* trigonal In3Al2BSb6 (space group P3m1): MACE-MPA-0 (machine-learned potential) shear modulus (Hill average) 19.45 GPa, Young's modulus (Hill average) 51.41 GPa, elastic constant C11 75.04 GPa, elastic constant C12 33.03 GPa, elastic constant C13 30.81 GPa, elastic constant C33 93.45 GPa
* AgAlO2 (space group Pna21), +0.5% biaxial strain in the (001) plane: PBEsol onset of strong absorption (10 per μm) 3.575 eV, reflectance at 589 nm 13.58 %, refractive index at 589 nm 2.150, extinction coefficient at 589 nm 0.168, refractive index at 193 nm 2.090, extinction coefficient at 193 nm 0.885
* In2B2Al3As7 (space group R3m): PET-OMat-S (machine-learned potential) volume 22.4 Å³ per atom
* LaMnSb2 (space group P4/nmm), on the lattice of YMnSb2: PBEsol density of states within about 0.2 eV of the Fermi level 0.985 states/eV per atom, largest spin moment on one atom 2.968 μB
* tetragonal ZrV3 (space group P4/nmm): r2SCAN bulk modulus 134 GPa
* HfSbTe4 (space group C2): rev-vdW-DF2 density of states within about 0.4 eV of the Fermi level 0.523 states/eV per atom, energy relative to the C2/m order with 67% unlike pairs 11.51 meV/atom
* monoclinic BaPbHgO2Br2 (space group Cm): HLE17 mean electron effective mass 1.00 electron masses
* tetragonal Ag2GaAsSe4 (space group I-4): LAK volume 28.1 Å³ per atom
* rhombohedral InBiSe2 (space group R3m), ε_[1-100] = +1.5%, uniaxial: r2SCAN+rVV10 mean electron effective mass 0.21 electron masses
* trigonal Bi2CF2 (space group P-3m1): RPA@r2SCAN formation energy -0.58 eV per atom
* rhombohedral AgCu5 (space group R32), fixed RhCu5 cell: r2SCAN+rVV10 density of states within about 0.2 eV of the Fermi level 0.304 states/eV per atom
* RbKZrCl6 (space group I-4): PBEsol formation energy -2.02 eV per atom